First-principles data

reaction Al(CH3)2Cl* → Al(CH3)Cl* + CH3* on Al/Rh-terminated RhAl(110) precovered with 3.0 CH2CHCH2 per nm², 1.01 nm² of surface per periodic cell by optB88-vdW//rev-vdW-DF2 (remark: the same calculation in rev-vdW-DF2 missed its lab check on clean surfaces' barriers; the barrier may be too high, as the path starts above the reactants' lowest state) → activation energy from the adsorbed reactant 0.84 eV, apparent activation barrier, referenced to the gas-phase reactant -0.68 eV, ΔEa,app (covered − clean), with gas-phase reference states 0.88 eV